First-principles data

the gas-phase dissociative electron attachment e⁻ + SeMe(OSiMe3) → Se(OSiMe3) + CH3⁻
functional: B2GP-PLYP-D3(BJ)//ωB97X-D3(BJ)
remark: not checked against measurements
thermochemical reaction threshold ΔE(0 K): 2.53 eV

gas-phase ion-pair formation e⁻ + SeMe(NiPr2) → Se(NiPr2)⁺ + CH3⁻ + e⁻
functional: CCSD(T)//ωB97X-D3(BJ)
remark: not checked against measurements
thermochemical reaction threshold ΔE(0 K): 9.28 eV

gas-phase ion-pair formation e⁻ + SiF(NMe2) → SiF⁻ + NMe2⁺ (rearranged) + e⁻
functional: r²SCAN-D4//ωB97X-D3(BJ)
remark: not checked against measurements
thermochemical reaction threshold ΔE(0 K): 8.93 eV

gas-phase ion-pair formation e⁻ + BPhCl2 → BCl2⁺ + Ph⁻ + e⁻
functional: ωB97M-V//ωB97X-D3(BJ)
remark: not checked against measurements
thermochemical reaction threshold ΔE(0 K): 11.27 eV

the gas-phase dissociative ionization e⁻ + SbMe2(SMe) → SbMe2 + SMe⁺ (rearranged) + 2 e⁻
functional: CCSD(T)//ωB97X-D3(BJ)
remark: not checked against measurements
thermochemical reaction threshold ΔE(0 K): 10.42 eV

gas-phase dissociative ionization e⁻ + Pt(CO)2(thf) → Pt(CO)(thf) + CO⁺ + 2 e⁻, thf: tetrahydrofuran
functional: PBE0-D3(BJ)//ωB97X-D3(BJ)
remark: not checked against measurements
thermochemical reaction threshold ΔE(0 K): 14.96 eV

gas-phase dissociative ionization e⁻ + W(O)Et4 → W(O)Et3⁺ + C2H5 + 2 e⁻
functional: r²SCAN-D4//ωB97X-D3(BJ)
remark: not checked against measurements
thermochemical reaction threshold ΔE(0 K): 7.71 eV

the gas-phase dissociative electron attachment e⁻ + SbMe2Ph → SbMePh⁻ + CH3
functional: CCSD(T)//ωB97X-D3(BJ)
remark: not checked against measurements
thermochemical reaction threshold ΔE(0 K): 1.16 eV

gas-phase dissociative ionization e⁻ + Hf(CF3)(NMe2)3 → Hf(NMe2)3⁺ + CF3 + 2 e⁻
functional: PBE0-D3(BJ)//ωB97X-D3(BJ)
remark: not checked against measurements
thermochemical reaction threshold ΔE(0 K): 8.80 eV

gas-phase dissociative electron capture by Nb(tBu)F4 to NbF4 + the tert-butyl carbanion
functional: ωB97M-V//ωB97X-D3(BJ)
remark: not checked against measurements
thermochemical reaction threshold ΔE(0 K): 2.10 eV

gas-phase dissociative ionization e⁻ + CoCp(C2Me2)(CO) → CoCp(CO) + MeC≡CMe⁺ + 2 e⁻, C2Me2: 2-butyne
functional: PBE0-D3(BJ)//ωB97X-D3(BJ)
remark: not checked against measurements; the double hybrid and the other functionals disagree
thermochemical reaction threshold ΔE(0 K): 9.91 eV

gas-phase dissociative electron attachment e⁻ + Hf(NMe2)3(OSiH3) → Hf(NMe2)2(OSiH3)⁻ + NMe2
functional: ωB97M-V//ωB97X-D3(BJ)
remark: not checked against measurements
thermochemical reaction threshold ΔE(0 K): 3.75 eV

gas-phase dissociative electron attachment e⁻ + MoO2H(iPr-amd) → MoO2(iPr-amd)⁻ + H, iPr-amd: N,N'-diisopropylacetamidinato
functional: PBE0-D3(BJ)//ωB97X-D3(BJ)
remark: not checked against measurements
thermochemical reaction threshold ΔE(0 K): 1.33 eV

gas-phase dissociative ionization e⁻ + SnMe3(iPr) → SnMe3⁺ + iPr + 2 e⁻
functional: CCSD(T)//ωB97X-D3(BJ)
remark: not checked against measurements
thermochemical reaction threshold ΔE(0 K): 9.10 eV

PdH(hfac) + e⁻ → PdH + hfac⁻ (gas-phase DEA), hfac: hexafluoroacetylacetonato
functional: r²SCAN-D4//ωB97X-D3(BJ)
remark: not checked against measurements
thermochemical reaction threshold ΔE(0 K): -0.97 eV

gas-phase dissociative ionization e⁻ + Mo(CO)5(py) → Mo(CO)4(py) + CO⁺ + 2 e⁻, py: pyridine
functional: r²SCAN-D4//ωB97X-D3(BJ)
remark: not checked against measurements
thermochemical reaction threshold ΔE(0 K): 15.50 eV

the gas-phase dissociative electron attachment e⁻ + MoCl3(NCMe)2 → MoCl3(NCMe)⁻ (rearranged) + MeCN, NCMe: acetonitrile
functional: PBE0-D3(BJ)//ωB97X-D3(BJ)
remark: not checked against measurements
thermochemical reaction threshold ΔE(0 K): -1.44 eV

gas-phase dissociative ionization e⁻ + Hf(CF3)(NMe2)3 → Hf(CF3)(NMe2)2⁺ (rearranged) + NMe2 + 2 e⁻
functional: B2GP-PLYP-D3(BJ)//ωB97X-D3(BJ)
remark: not checked against measurements
thermochemical reaction threshold ΔE(0 K): 8.52 eV

gas-phase dissociative ionization e⁻ + Te(NH2)(OtBu) → Te(OtBu) + NH2⁺ + 2 e⁻
functional: CCSD(T)//ωB97X-D3(BJ)
remark: not checked against measurements
thermochemical reaction threshold ΔE(0 K): 13.54 eV

the gas-phase dissociative ionization e⁻ + ZnH(NHtBu) → ZnH⁺ + NHtBu + 2 e⁻
functional: CCSD(T)//ωB97X-D3(BJ)
remark: not checked against measurements
thermochemical reaction threshold ΔE(0 K): 11.42 eV

gas-phase dissociative ionization e⁻ + Co(CO)2(NO)(py) → Co(CO)2(py) + NO⁺ + 2 e⁻, py: pyridine
functional: B2GP-PLYP-D3(BJ)//ωB97X-D3(BJ)
remark: not checked against measurements; spin-contaminated
thermochemical reaction threshold ΔE(0 K): 11.44 eV

gas-phase dissociative ionization e⁻ + MgCp(tBu) → Mg(tBu)⁺ + Cp + 2 e⁻
functional: ωB97M-V//ωB97X-D3(BJ)
remark: not checked against measurements
thermochemical reaction threshold ΔE(0 K): 9.78 eV

gas-phase dissociative ionization e⁻ + PH2(hmds) → PH(hmds)⁺ + H + 2 e⁻, hmds: bis(trimethylsilyl)amido
functional: PBE0-D3(BJ)//ωB97X-D3(BJ)
remark: not checked against measurements
thermochemical reaction threshold ΔE(0 K): 9.52 eV

the gas-phase dissociative electron attachment e⁻ + LaH(NMe2)2 → La(NMe2)2 + H⁻
functional: ωB97M-V//ωB97X-D3(BJ)
remark: not checked against measurements
thermochemical reaction threshold ΔE(0 K): 2.25 eV